DFT results

compound & theory & remark & result \\
\hline
a-Ni-W-Ir (38 at.% W and 12 at.% Ir, balance Ni) & DFT-r2SCAN & a learned potential made the glass & material density 15.40 g cm⁻³; mean coordination 12.2; mean bond length ⟨d⟩ 2.647 Å; formation energy per atom (E_form) 0.114 eV/atom \\
amorphous Si49H33N18 at 2.027 g/cm³ & r²SCAN+rVV10 & a learned potential made the glass & tensile modulus 72.5 GPa; mean bond length ⟨d⟩ 2.083 Å; formation energy per atom (E_form) -0.205 eV/atom; hydrostatic stress (compression positive) -0.21 GPa \\
melt-quenched amorphous zinc germanium tungsten indium oxide (Zn₀.₄₈Ge₀.₂₄W₀.₂In₀.₀₈O₁.₆₈) & r²SCAN+rVV10 & a learned potential made the glass & material density 5.679 g cm⁻³; tensile modulus 67.8 GPa; average cation coordination number 4.54; mean bond length ⟨d⟩ 1.919 Å; formation energy per atom (E_form) -1.85 eV/atom \\
melt-quenched amorphous silicon potassium sodium boron oxide (Si₀.₅₂K₀.₃Na₀.₁B₀.₀₈O₁.₃₆) & DFT-r2SCAN & a learned potential made the glass & DC dielectric constant 5.90 \\
a-Ni₅Ta₂B₃ & DFT-r2SCAN & a learned potential made the glass & material density 10.83 g cm⁻³; mean coordination 11.5; mean bond length ⟨d⟩ 2.442 Å; formation energy per atom (E_form) -0.250 eV/atom \\
melt-quenched amorphous SiBON (31.7 at.% Si, 7.9 at.% B, 30.2 at.% O and 30.2 at.% N) & r²SCAN with HSE06's shift & a learned potential made the glass & computed Tauc gap energy ET 4.80 eV; index of refraction at 633 nm 1.743 \\
melt-quenched amorphous S-Ge-Te (26 at.% Ge and 24 at.% Te, balance S) & r²SCAN+rVV10 & a learned potential made the glass & material density 3.588 g cm⁻³; tensile modulus 16.5 GPa; mean coordination 2.53; mean bond length ⟨d⟩ 2.345 Å; formation energy per atom (E_form) -0.182 eV/atom \\
amorphous Si42Se58 & r²SCAN with HSE06's shift & a learned potential made the glass; this method failed a lab check: Tauc gap, between like materials & computed Tauc gap energy ET 2.44 eV \\
melt-quenched amorphous C-Si-O (12 at.% Si and 9 at.% O, balance C, mass density 2.678 g cm⁻³) & r²SCAN+rVV10 & a learned potential made the glass & tensile modulus 309 GPa; mean coordination 3.26; mean bond length ⟨d⟩ 1.567 Å; formation energy per atom (E_form) 0.103 eV/atom; hydrostatic stress (compression positive) 3.8 GPa \\
melt-quenched amorphous AlSiON (28.2 at.% Al, 12.1 at.% Si, 45.9 at.% O and 13.7 at.% N) & r²SCAN+rVV10 & a learned potential made the glass & material density 3.023 g cm⁻³; tensile modulus 158 GPa; average cation coordination number 4.31; mean bond length ⟨d⟩ 1.783 Å; formation energy per atom (E_form) -2.65 eV/atom \\
amorphous Hf50Si23Lu16Al11 oxide & r²SCAN+rVV10 & a learned potential made the glass & material density 7.004 g cm⁻³; tensile modulus 113 GPa; average cation coordination number 5.50; mean bond length ⟨d⟩ 2.019 Å; formation energy per atom (E_form) -3.48 eV/atom \\
melt-quenched amorphous HfLuON (31.8 at.% Hf, 5.6 at.% Lu, 43.8 at.% O and 18.8 at.% N) & r²SCAN with HSE06's shift & a learned potential made the glass & computed Tauc gap energy ET 3.72 eV; index of refraction at 633 nm 2.307 \\
a-Ni₃WP & DFT-r2SCAN & a learned potential made the glass & material density 10.93 g cm⁻³; mean coordination 11.8; mean bond length ⟨d⟩ 2.543 Å; formation energy per atom (E_form) -0.168 eV/atom \\
melt-quenched amorphous C:H (8 at.% H, mass density 2.425 g cm⁻³) & r²SCAN+rVV10 & a learned potential made the glass & tensile modulus 338 GPa; mean coordination 3.25; mean bond length ⟨d⟩ 1.458 Å; formation energy per atom (E_form) 0.531 eV/atom; hydrostatic stress (compression positive) 4.6 GPa \\
melt-quenched amorphous Te-As-Ge-Se (21 at.% As, 15 at.% Ge and 15 at.% Se, balance Te) & r²SCAN with HSE06's shift & a learned potential made the glass; this method failed a lab check: Tauc gap, between like materials & computed Tauc gap energy ET 0.875 eV \\
amorphous Sb45Ge25Se30 & r²SCAN with HSE06's shift & a learned potential made the glass & index of refraction at 1550 nm 4.839 \\
a-Co-B-Nb (12 at.% B and 8 at.% Nb, balance Co) & DFT-r2SCAN & a learned potential made the glass & material density 8.611 g cm⁻³; mean coordination 12.3; mean bond length ⟨d⟩ 2.487 Å; formation energy per atom (E_form) 0.0543 eV/atom \\
a-ZnGeWGaO$_x$ (Zn:Ge:W:Ga = 38:30:20:12) & r²SCAN with HSE06's shift & a learned potential made the glass & computed Tauc gap energy ET 4.15 eV; index of refraction at 633 nm 1.884 \\
melt-quenched amorphous H-C-Si-O (30 at.% C, 12 at.% Si and 8 at.% O, balance H, mass density 2.108 g cm⁻³) & DFT-r2SCAN & a learned potential made the glass & DC dielectric constant 5.08 \\
melt-quenched amorphous SiB₀.₇₅C₆.₅₈₃ (mass density 3.038 g cm⁻³) & r²SCAN+rVV10 & a learned potential made the glass & tensile modulus 489 GPa; mean coordination 3.85; mean bond length ⟨d⟩ 1.649 Å; formation energy per atom (E_form) 0.548 eV/atom; hydrostatic stress (compression positive) 7.0 GPa \\
amorphous Si24Te76 & r²SCAN with HSE06's shift & a learned potential made the glass & index of refraction at 1550 nm 3.350 \\
melt-quenched amorphous Al-Te-O (cation ratio Al:Te = 19:81) & r²SCAN with HSE06's shift & a learned potential made the glass & computed Tauc gap energy ET 3.61 eV; index of refraction at 633 nm 2.080 \\
melt-quenched amorphous BYSiAlON (22.9 at.% B, 9.9 at.% Y, 8.2 at.% Si, 2.2 at.% Al, 32.4 at.% O and 24.4 at.% N) & r²SCAN+rVV10 & a learned potential made the glass & material density 3.211 g cm⁻³; tensile modulus 97.8 GPa; average cation coordination number 4.07; mean bond length ⟨d⟩ 1.848 Å; formation energy per atom (E_form) -2.19 eV/atom \\
melt-quenched amorphous SiMgON (33.2 at.% Si, 2.9 at.% Mg, 53 at.% O and 10.9 at.% N) & r²SCAN+rVV10 & a learned potential made the glass & material density 2.466 g cm⁻³; tensile modulus 92.3 GPa; average cation coordination number 4.06; mean bond length ⟨d⟩ 1.687 Å; formation energy per atom (E_form) -2.58 eV/atom \\
melt-quenched amorphous Hf-Lu-Sr-O (cation ratio Hf:Lu:Sr = 85:9:6) & r²SCAN with HSE06's shift & a learned potential made the glass & computed Tauc gap energy ET 5.52 eV; index of refraction at 633 nm 2.054 \\
melt-quenched amorphous Zr-Ti-Si-O (cation ratio Zr:Ti:Si = 50:33:17) & r²SCAN with HSE06's shift & a learned potential made the glass & computed Tauc gap energy ET 4.33 eV; index of refraction at 633 nm 2.128 \\
melt-quenched amorphous Se-P (11 at.% P, balance Se) & r²SCAN with HSE06's shift & a learned potential made the glass; this method failed a lab check: Tauc gap, between like materials & computed Tauc gap energy ET 1.55 eV \\
a-TaBiLaTiO$_x$ (Ta:Bi:La:Ti = 50:28:11:11) & r²SCAN with HSE06's shift & a learned potential made the glass & computed Tauc gap energy ET 4.14 eV; index of refraction at 633 nm 2.222 \\
amorphous La60Ti35Si5 oxide & r²SCAN with HSE06's shift & a learned potential made the glass & computed Tauc gap energy ET 4.58 eV; index of refraction at 633 nm 2.114 \\
melt-quenched amorphous zinc tungsten germanium oxide (Zn₀.₆₉W₀.₁₉Ge₀.₁₂O₁.₅) & r²SCAN with HSE06's shift & a learned potential made the glass & computed Tauc gap energy ET 3.71 eV; index of refraction at 633 nm 1.952 \\
melt-quenched amorphous Ge-Se-Si (39 at.% Se and 11 at.% Si, balance Ge) & r²SCAN+rVV10 & a learned potential made the glass & material density 4.507 g cm⁻³; tensile modulus 40.6 GPa; mean coordination 3.21; mean bond length ⟨d⟩ 2.439 Å; formation energy per atom (E_form) -0.0753 eV/atom \\
melt-quenched amorphous zinc tungsten silicon oxide (Zn₀.₇₁W₀.₂Si₀.₀₉O₁.₄₉) & r²SCAN with HSE06's shift & a learned potential made the glass & index of refraction at 633 nm 1.951 \\